DFT results

zinc-blende SiGe, substitutional Fe impurity at the Si site, an ordered alloy, charge 0, spin 2, about C3v symmetry, nucleus: Si with 4 Ge at 2.39 to 2.40 Å, 7.86 Å from the atom with the most spin, mean of 6 alike / PBEsol on HSE06 geometries (remark: not a gapped ground state in this method) / net unpaired spin inside the atomic Voronoi polyhedron: 0.010 electrons